Calculated properties

Task: estimate the PBE+D3(BJ) result for an ultrathin sheet of brucite (MgH₂O₂) (3-layer-thick film).
Answer: directional harmonic mean hole mass ⟨1/mh*⟩⁻¹ 1.018 m₀